crystal	symmetry	method	result
NpCeN₃	Pnma	r2SCAN meta-GGA	total magnetic moment per atom 0.40 μB per atom
MgS2O6·6H2O	P-1	r2SCAN+rVV10	V/N 10.3 Å³ per atom
PdNb₃Ta₄	P4/mmm	r2SCAN meta-GGA	first-neighbor distance r(Ta–Nb) 2.81 angstrom; first-neighbor distance r(Ta–Pd) 2.83 angstrom
Ir₂CdO₆	P-31m	r2SCAN meta-GGA	electron mass m* in the basal (ab) plane 2.9 m_e; electron effective mass along c 7.2 m_e
Pt₇RhLa₂Ge	Amm2	r2SCAN meta-GGA	⟨q_Bader⟩(La) 1.77 e; ⟨q_Bader⟩(Rh) -0.30 e; ⟨q_Bader⟩(Pt) -0.53 e; ⟨q_Bader⟩(Ge) 0.46 e
La₈GeTe₄S₃	R-3m	r2SCAN+rVV10	plasma frequency ω_p 2.61 eV; rms electron group velocity at E_F 4.06 ×10⁵ m/s; interconnect figure of merit ρλ 31.8 ×10⁻¹⁶ Ω m²; lowest plasma frequency ω_p 1.91 eV; maximum plasma frequency 2.90 eV; ρλ along the most favorable axis 26.3 ×10⁻¹⁶ Ω m²
Al₁₀Si₂O₁₉	Cmc2₁	r2SCAN shifted to the HSE06 gap	long-wavelength limit of the optical refractive index n_∞ 1.61; electronic dielectric constant 2.60; refractive index at a wavelength of 589 nm 1.62; zero-frequency electronic birefringence Δn(0) 0.006; Δn(589 nm) 0.006; Abbe value 77
CrMnS₄	C2/m	r2SCAN+rVV10	manganese electric field gradient (V_zz) 0.21 ×10²¹ V/m²; EFG asymmetry (Mn) 0.39; unsigned quadrupole coupling constant (QCC) of Mn 1.65 MHz; frequency of the uppermost Mn NQR line 0.482 MHz; chromium electric field gradient (V_zz) -0.23 ×10²¹ V/m²; EFG asymmetry (Cr) 0.97